tetragonal TiNF (#123) by r2SCAN+rVV10 => rigidity modulus 138 GPa, E-modulus 344 GPa
triclinic CsSn$_{15}$Te$_{15}$I (#1) by r2SCAN+rVV10 => rigidity modulus 17 GPa, E-modulus 44 GPa
DyY3S6 (P21/m) by r2SCAN+rVV10 => rigidity modulus 43 GPa, E-modulus 112 GPa
CaLaAlSi (Amm2) by GGA-PBEsol => rigidity modulus 33 GPa, E-modulus 83 GPa
Ta3B2C2 (P-6m2) by GGA-PBEsol => rigidity modulus 188 GPa, E-modulus 474 GPa
monoclinic Cr$_2$B$_2$P (#12) by r²SCAN => rigidity modulus 76 GPa, E-modulus 187 GPa
rhombohedral Lu$_2$Se$_3$ (#166) by r2SCAN+D4 => rigidity modulus 18 GPa, E-modulus 44 GPa
trigonal CaSO$_3$ (#147) by r²SCAN => rigidity modulus 29 GPa, E-modulus 74 GPa
Ru4Zn2Si3 (I4/mmm) by r²SCAN => rigidity modulus 97 GPa, E-modulus 252 GPa
orthorhombic Be$_7$AlAsTe$_7$ (#25) by r2SCAN+rVV10 => rigidity modulus 43 GPa, E-modulus 104 GPa
rhombohedral Ir$_{32}$ZnAl$_{31}$ (#160) by r²SCAN => rigidity modulus 124 GPa, E-modulus 318 GPa
trigonal DyYF$_6$ (#150) by r²SCAN => rigidity modulus 61 GPa, E-modulus 159 GPa
orthorhombic Cr$_2$VBO$_6$ (#62) by r²SCAN => rigidity modulus 116 GPa, E-modulus 296 GPa
Ti3W2N6 (Cmmm) by r²SCAN => rigidity modulus 172 GPa, E-modulus 434 GPa
1T-HfTe$_2$ (#164) by r2SCAN+rVV10 => rigidity modulus 21 GPa, E-modulus 50 GPa
rhombohedral Sc$_2$NiCu$_3$ (#166) by r²SCAN => rigidity modulus 54 GPa, E-modulus 143 GPa
orthorhombic HfGe$_2$ (#70) by r²SCAN => rigidity modulus 87 GPa, E-modulus 211 GPa
cubic Sc$_6$V$_{26}$C$_{27}$ (#221) by r²SCAN => rigidity modulus 167 GPa, E-modulus 407 GPa
tetragonal Ba$_2$Sc$_8$Ir$_5$Cu$_3$ (#139) by r²SCAN => rigidity modulus 22 GPa, E-modulus 53 GPa
rhombohedral AlVO$_4$ (#148) by r2SCAN+rVV10 => rigidity modulus 45 GPa, E-modulus 110 GPa
tetragonal BaPtAl (#129) by r²SCAN => rigidity modulus 10 GPa, E-modulus 25 GPa
orthorhombic Li$_{10}$Mg$_3$Zn$_7$N$_{10}$ (#21) by r²SCAN => rigidity modulus 92 GPa, E-modulus 220 GPa
tetragonal LaCuOSe (#129) by r²SCAN => rigidity modulus 33 GPa, E-modulus 89 GPa
tetragonal PdSe (#84) by r2SCAN+rVV10 => rigidity modulus 24 GPa, E-modulus 66 GPa
monoclinic CoV$_3$O$_9$ (#15) by r²SCAN => rigidity modulus 35 GPa, E-modulus 85 GPa
Pd5Se2 (C2/c) by r²SCAN => rigidity modulus 26 GPa, E-modulus 72 GPa
orthorhombic CaNb$_2$O$_4$ (#35) by GGA-PBEsol => rigidity modulus 87 GPa, E-modulus 222 GPa
monoclinic Zr$_5$N$_7$ (#12) by r²SCAN => rigidity modulus 108 GPa, E-modulus 280 GPa
Y2Hf3N6 (C2/m) by r²SCAN => rigidity modulus 128 GPa, E-modulus 312 GPa
trigonal Zr$_3$Be$_4$Bi$_2$ (#164) by r2SCAN+rVV10 => rigidity modulus 40 GPa, E-modulus 103 GPa
orthorhombic Ta$_3$SnB (#63) by r²SCAN => rigidity modulus 88 GPa, E-modulus 223 GPa
orthorhombic CaMg$_{14}$CoO$_{16}$ (#47) by r2SCAN+U => rigidity modulus 123 GPa, E-modulus 294 GPa